| crystal | space group | method | result |
|---|---|---|---|
| tetragonal AlBe4Np2Si3 | P-4m2 | r²SCAN | nearest neighbours (Be–Si) 2.23 Å; nearest neighbours (Be–Al) 2.36 Å; nearest neighbours (Np–Si) 2.98 Å |
| monoclinic Li2FeHP2O8 | P21 | r²SCAN+U | mean spins with what they induce (Fe) 5 μB |
| monoclinic CaSbF5 | Cc | r²SCAN shifted to the HSE06 gap | refractive index at long wavelengths 1.55; electronic permittivity 2.42; refractive index at 589 nm 1.57; birefringence at long wavelengths 0.058; birefringence at 589 nm 0.063; Abbe number 43 |
| monoclinic Sc3AsTe | P21/m | r²SCAN | mean Bader charge (Sc) 1.23 e; mean Bader charge (As) -2.10 e; mean Bader charge (Te) -1.59 e |
| hexagonal Ga2Pt3Mg | P6/mmm | r²SCAN | plasma frequency 5.98 eV; rms Fermi velocity 10.3 ×10⁵ m/s; resistivity times mean free path 15.0 ×10⁻¹⁶ Ω m²; lowest plasma frequency 3.48 eV; highest plasma frequency 9.12 eV; resistivity times mean free path along best axis 6.92 ×10⁻¹⁶ Ω m² |
| Sr2NpS4 | Pbam | r²SCAN+rVV10 | sizes of spin moments (with spin-orbit coupling, Np) 2.77 μB; net spin moment (with spin-orbit coupling) 2.87 μB per formula unit |
| orthorhombic Zr3Hf2Sc3 | Immm | r²SCAN | bulk modulus 78 GPa |
| orthorhombic Ir2NiCr | Pmmm | r²SCAN | sizes of spin moments (with spin-orbit coupling, Cr) 2.13 μB; sizes of spin moments (with spin-orbit coupling, Ir) 0.16 μB; net spin moment (with spin-orbit coupling) 0.80 μB per formula unit |
| orthorhombic In3Zn3Y2 | Pmmm | r²SCAN | bulk modulus 68 GPa |
| monoclinic UBa2Li2S5 | C2/m | r²SCAN | net magnetic moment 0.00 μB/atom |
| TiNbSb | I4/mmm | r²SCAN | nearest neighbours (Ti–Sb) 2.80 Å; nearest neighbours (Nb–Nb) 2.86 Å |
| Y6Ni2Te | Immm | r²SCAN | nearest neighbours (Ni–Ni) 2.57 Å; nearest neighbours (Y–Ni) 2.70 Å; nearest neighbours (Y–Te) 3.04 Å |